Calculations on monoclinic NiFeSbAs [P21/m, no. 11] with r²SCAN yield a largest local moment of 2.47 μB, a magnetic polarization J of 0.00 T, an absolute DOS spin polarization at E_F of 0.00 % and a magnetic energy difference ΔE = E_other − E_FM (lowest-energy other order) of -50 meV per magnetic atom. Calculations on orthorhombic Fe3Mn4Sb3 [Amm2, no. 38] with r²SCAN+rVV10 (remark: the magnetic order is undecided) yield a net magnetization of 0.60 μB/atom. With r²SCAN+U, we obtain for monoclinic FeAgF5 [C2/c, no. 15] a stabilisation energy of spiral magnetic order with respect to the lowest-energy collinear order of 0.0 meV per magnetic atom, a fractional lowering of the spin-twist energy by competing exchange of 15 %, an angle away from parallel or antiparallel alignment for the spiral's nearest rotating spins of 0.00 degrees and a twist rate of the spin spiral of 0 ° per nm. With r²SCAN, we obtain for the monoclinic ReBaO3 (100) surface [C2/m, no. 12] a γ_surf of 0.45 J m⁻².